First-principles data

We ran GGA-PBE on WMoSi4 (space group Pmmn) and found that its a-axis length is 3.224 Å, its unit-cell edge length b is 7.868 Å and its length of lattice vector c is 6.451 Å.
We ran GGA-PBEsol on hexagonal Tl3InGa2C3 (thallium indium gallium carbide) (space group P-62m) and found that its a-axis length is 6.171 Å, its length of lattice vector c is 5.121 Å, its density is 8.881 g/cc, its avg. NN distance r_NN is 2.396 Å and its min. internuclear distance is 2.000 Å.